DFT results

Compound; Space group; Theory; Remark; Electron band mass [mₑ]
Ba₂SrCaTe₄; I4/mmm, tetragonal; LDA; doubtful; 0.37
LaAgTe₂; P2₁2₁2₁, orthorhombic; r2SCAN; -; 0.75
Sr2BaPbS4; P2/m; GLLB-SC; -; 0.45
Sc7InO12; Pm; r2SCAN+D3(BJ)-ATM; -; 1.28
Ag₂ZnSiS₄; Pmn2₁, orthorhombic; PBEsol; -; 0.19
SbAs₃O₂S₄; Cm, monoclinic; HSE06+D3(BJ); doubtful; 0.55
Ba₂OsBiO₆; R3̄, rhombohedral; r2SCAN+SOC; not the ground state; 0.47
Al₄BNP₄; R3m, rhombohedral; HISS; -; 0.35